First-principles data

Formula; Symmetry; System; Functional; Remark; Result
hydroxylated monoclinic ZrO2(-111) slab carrying 4.5 bridging OH groups per square nanometer; -; band of the O-H stretch of weakly hydrogen-bonded OH bonded to two Zr (one mode per cell) at the reacting site after the step O-H* + HfCl4 → O-HfCl3* + HCl, computational cell 1.3 nm² in area; PBEsol; "not checked against measurements; the product may have lower forms; rough, from few k-points"; per-cell infrared absorption intensity summed over x and y in the surface plane 550 km/mol
zb-GaN:Li,Nb with Li on 8.33% and Nb on 8.33% of cation sites; -; zero external stress, random alloy modelled by one Ga40Li4Nb4N48 SQS; LDA; not checked against measurements; unit-cell parameter a 4.487 Å
two-quintuple-layer α-In2Se3 slab (tetrahedral sides away from the van der Waals gap) during interlayer slip from AbBcA-BaCcB to AbBcA-CbAaC; -; stacking sequence read from the bottom up, capital letters denote anions; LDA; "not checked against measurements; a layer's own planes slip at some shifts, so it may keep its form only by symmetry"; "lattice constant (fixed at the monolayer value) 3.982 Å; change in the electrostatic potential jump, upper minus lower vacuum -81.3 mV; magnitude of ΔP_2D/2 on switching (out-of-plane dipole per unit area) 0.360 pC/m; maximum lateral force per unit area during interlayer sliding 404 MPa"
the aqueous oxidation of the Si-Si bond of SiH2(OH)-SiH(SiH3)2 (a cluster model of silicon) by peracetic acid; -; 3 further explicit waters, etchant at 1 mol/L, an alternative to the lowest path found, multistep oxidation; LC-ωPBE-D3(BJ)/SMD//B3LYP-D4; this method missed its lab check; free energy of activation ΔG_act (25 °C, max. rise from reactants or any prior minimum) 101.3 kJ mol⁻¹
gaseous TaCl5⁺; -; doublet, cation of: tantalum pentachloride; ωB97X-D3(BJ); -; "zero point energy (ZPE) 0.184 eV; lowest harmonic frequency 21 cm⁻¹; highest harmonic vibrational frequency 475 cm⁻¹"
isolated neutral Na–Al atom pair; -; collision: head-on, energy: CM frame, electronic state: lowest found; scalar-relativistic Hartree-Fock; not checked against measurements; "apsis of the collision at 1 eV 2.228 Å; apsis of the collision at 3 eV 1.868 Å; apsis of the collision at 10 eV 1.389 Å; apsis of the collision at 30 eV 1.054 Å; apsis of the collision at 100 eV 0.790 Å; apsis of the collision at 300 eV 0.570 Å"
P21/c phase of HfO2; -; on a (001) polar-phase template at -3% epitaxial strain, each phase in its own minimum-energy orientation; PBEsol; not checked against measurements; energy difference from the polar Pca2_1 film, E − E_film(Pca2_1) -53.2 meV per formula unit
polar orthorhombic HfO2 (space group 29) with cation-site Dy at 6.25% and compensating O vacancies on 1.56% of the O sublattice; -; zero stress, single Hf30Dy2O63 SQS, single domain, axis 1 ∥ long axis, axis 3 ∥ P (fluorite reference); r²SCAN; not checked against measurements; "piezoelectric coefficient e33 -1.24 C m⁻²; piezoelectric coefficient e31 -1.63 C m⁻²; piezoelectric coefficient e32 -1.41 C m⁻²; piezoelectric coefficient e15 -0.26 C m⁻²; piezoelectric coefficient e24 0.59 C m⁻²"
gas-phase dissociative electron attachment e⁻ + HtBu-amd → (CH3)2CNHC(CH3)NC(CH3)3 + CH3⁻; -; parent molecule: N,N'-di-tert-butylacetamidine; PBE0-D3(BJ)//ωB97X-D3(BJ); not checked against measurements; Eth (thermochemical, 0 K) 3.40 eV
InGaZnO4; P2/m; N on O's site, Ga and Zn ordered in rows, charge 0, spin 1/2, on the O site with 2 Ga and 2 Zn at a mean 2.03 Å, about Cs symmetry, nucleus: Zn with 1 N at 1.98 Å and 3 O at 1.98 to 2.00 Å, 1.98 Å from the atom with the most spin; DD-PBE0 on HSE06 geometries; the isotropic part lacks core polarization; "isotropic part of the zinc-67 hyperfine coupling -23.2 MHz; ⁶⁷Zn dipolar hyperfine coupling T (A∥ = a_iso + 2T) -1.39 MHz"
CHCHCCHCHC(a) → CCHCHC(a) + C2H2(a) on the cobalt (0001) surface; -; -; rev-vdW-DF2; -; "breaking C–C bond length in the transition state 2.35 Å; modulus of the imaginary harmonic frequency of the transition structure on a rigid slab 91 cm⁻¹; net Bader charge of the adsorbate at the transition state -1.65 e; ΔE_ZPE‡ for the forward reaction -0.05 eV"
trivalent silicon defect bonded to three oxygen atoms near the boundary between nitrided SiO2 and (110) silicon; -; d_int = 6.1 Å (in a-SiO2, from interface #1); HSE06; "one site in one model; this method missed its lab check"; 29Si isotropic hyperfine interaction at the main spin-bearing atom, charge state 0 -1088.7 MHz
bilayer of H-MoSTe (S-Mo-Te from the bottom) on MoSe2 midway between AbA BaB and AbA CbC stacking; -; site order bottom to top, uppercase = anion, coherently strained layers; LDA; not checked against measurements; "energy relative to AbA BaB stacking 23.53 meV per unit cell; interlayer distance between facing atomic planes 3.074 Å; out-of-plane potential difference (top minus bottom, in vacuum) 1316.2 mV"
gas-phase NH3 elimination from ZrCl4(NH3)⁻ yielding ZrCl4⁻; -; -; ωB97M-V//ωB97X-D3(BJ); not checked against measurements; energy change on dissociation at 0 K 0.61 eV
SiClCH3 adspecies on the Si-terminated (011) surface of PtSi (cell axes b < a < c); -; -; r2SCAN+rVV10//rev-vdW-DF2; the same calculation in rev-vdW-DF2 missed its lab check; formation energy referenced to gas-phase CH4, SiH4, HCl and H2 -1.33 eV
the gas-phase reaction Hf(NMe2)4 + NH3 → Hf(NH2)(NMe2)3 + HNMe2; -; -; PBE0-D3(BJ); "not checked against measurements; the saddle lies below the separated products; the barrier from the reactants' complex may be much higher"; "one-step barrier height in enthalpy at 298 K with respect to the free reactants 5.3 kJ mol⁻¹; activation entropy ΔS‡ at 298 K and 1 bar, elementary step, referenced to the isolated reactants -176 J/(mol K)"